Simulation summary

| Compound | Functional | Remark | Result |
|---|---|---|---|
| gas-phase reaction Al(NMe2)3 → AlH(NMe2)2 + MeN=CH2 | PBE0-D3(BJ) | not checked against measurements | ΔH_rxn at 298 K 175.9 kJ mol⁻¹; reaction entropy ΔSr (298 K, 1 bar) 184 J/(mol K) |
| gas-phase reaction Ta((CH3)3CN)(N(CH3)2)3 → TaH((CH3)3CN)(N(CH3)2)2 + CH3NCH2 | r²SCAN-D4//PBE0-D3(BJ) | not checked against measurements | ΔrH(298 K) 190.1 kJ mol⁻¹ |